1. KY(TeO3)2 (Pnma), on the r2SCAN structure: evGW0 computed band gap 5.55 eV
2. 312 MAX phase Ti$_{3}$GeC$_{2}$: revPBE+D3 lattice constant a 3.043 Å, lattice constant c 17.588 Å; vs experimental value: a = 3.07, c = 17.76 Å